First-principles data

Task: estimate the DFT-HSE06 result for CsTlBr4 (P212121).
Answer: calculated HOMO-LUMO gap 3.280 eV

Q: What does r²SCAN-L give for the hafnium platinum silicide HfPtSi (Pnma, orthorhombic)?
A: The calculated HOMO-LUMO gap is 0.000 eV.